Simulation summary

| Formula | Symmetry | Method | Perceptual lightness L* | CIELAB red-green coordinate a* | CIELAB yellow-blue coordinate b* | C* |
|---|---|---|---|---|---|---|
| HfNb2Ru5B2 | Cmmm | r²SCAN | 80 | 1 | -1 | 1 |
| YRhZnSi₂ | I4̄m2 | r²SCAN | 74 | 0.00 | 5 | 5 |